{"compound": "MgCl2", "space_group": "Pmma", "system": "sheet, 2 layers", "method": "r2SCAN+D3(BJ)", "avg. NN distance r_NN [Å]": 2.440, "thickness between the outermost atoms [Å]": 9.637, "mean interlayer distance [Å]": 6.090}
{"compound": "Nb3S4", "space_group": "P6_3/m", "method": "r2SCAN+SOC", "remark": "doubtful: it includes the strain energy of another functional's geometry", "E_form [eV per atom]": -1.3}
{"compound": "ordered In0.5Al1.25Ga0.25O3", "space_group": "P1", "method": "GGA-PBEsol", "hole eff. mass (directional harmonic avg.) [mₑ]": 3.778}
{"compound": "NaCrSe2", "space_group": "R-3m", "system": "(11-20) surface, 3.8 Å film", "method": "GGA-PBE", "maximum spin magnetic moment on a single atom [μ_B]": 2.989}
{"compound": "In2AlPAs2", "space_group": "Cm", "method": "PET-MAD-S 1.6 (machine-learned potential)", "E_form [eV per atom]": -0.5}
{"compound": "AlGaInSb3", "space_group": "Cm", "system": "neutral interstitial Cu atom, 36-atom cell", "method": "LDA", "calculated E_gap (HOMO-LUMO) [eV]": 0.000}
{"compound": "AgKLi2F4", "space_group": "I-4", "method": "PET-MAD-S 1.6 (machine-learned potential)", "K_0 [GPa]": 45}
{"compound": "ordered FeGe0.5Si0.5", "space_group": "P2_1", "method": "GGA-PBE", "min. internuclear distance [Å]": 2.307}
{"compound": "CuAl2-type CrSb2", "space_group": "I4/mcm", "system": "(101) slab, 4.3 Å film", "method": "r²SCAN", "maximum spin magnetic moment on a single atom [μ_B]": 3.938}
{"compound": "Ru3LaSi2", "space_group": "P6/mmm", "method": "LDA", "mean density of states in a window of roughly ±0.4 eV centred on E_F [states/eV per atom]": 0.918}
{"compound": "PdTiGe", "space_group": "P-62m", "system": "(10-10) slab, 7.6 Å film", "method": "GGA-PBEsol", "calculated bandgap energy [eV]": 0.0}
{"compound": "CdI2-type PdTe2", "system": "(11-20) slab, 6.1 Å film", "method": "r²SCAN", "mean density of states in a window of roughly ±0.2 eV centred on E_F [states/eV per atom]": 0.382}
{"compound": "InSc3N", "space_group": "P4/mmm", "system": "N-site O, under -0.5% of biaxial strain in the (001) plane, 16.7% O", "method": "GGA-PBE", "mean density of states in a window of roughly ±0.4 eV centred on E_F [states/eV per atom]": 0.494}
{"compound": "H2MnO2", "system": "two-dimensional structure", "method": "LDA", "calculated bandgap energy [eV]": 1.0}
{"compound": "BiSbSe2Te", "system": "neutral Se vacancy defect (next to 2 Bi and 1 Sb) in a sheet, 20-atom cell, from the pure elements", "method": "GGA-PBEsol", "E_f [eV]": 1.4}
{"compound": "SnGe2N4", "space_group": "P21/m", "system": "neutral Sn vacancy, 28-atom cell", "method": "LDA", "total spin moment m_s of the cell [μ_B]": 4, "maximum spin magnetic moment on a single atom [μ_B]": 0.593}
{"compound": "SiO2", "space_group": "P6_322", "system": "neutral Si vacancy defect, 36-atom cell, O-rich", "method": "r²SCAN", "remark": "doubtful: it includes the strain energy of another functional's geometry", "E_f [eV]": 8.5}
{"compound": "wurtzite MgTe", "system": "(10-10) slab, 11.9 Å film", "method": "r²SCAN", "CBM depth below vacuum [eV]": 3.0}
{"compound": "CuBS2", "space_group": "I-42d", "system": "Be substituting for B, 1 in 8", "method": "r²SCAN", "lattice constant a [Å]": 5.008, "unit cell dimension c [Å]": 9.121, "mean dopant-site bond length (CN = 4) [Å]": 2.077, "ΔV_atom/V_atom [%]": 1.740}
{"compound": "rocksalt ScN", "system": "(001) slab, 11.3 Å film", "method": "PW91", "VBM depth below vacuum [eV]": 3.3}
{"compound": "HfSSe", "space_group": "C2/m", "method": "LDA", "remark": "doubtful: the gap is so narrow that the bands may be inverted", "hole eff. mass (directional harmonic avg.) [mₑ]": 0.248}
{"compound": "ordered GeTe0.25Se0.75", "system": "two-dimensional structure", "method": "HSE06", "calculated bandgap energy [eV]": 1.5}
{"compound": "B33 NiZr", "space_group": "Cmcm", "system": "(010) slab, 5.0 Å film", "method": "LDA", "workfunction [eV]": 3.7}
{"compound": "Ni", "system": "(111) slab, 7.9 Å film", "method": "LDA", "workfunction [eV]": 5.5, "observed": "work function = 5.22 eV (fcc, single crystal, (111) face, thermionic emission)"}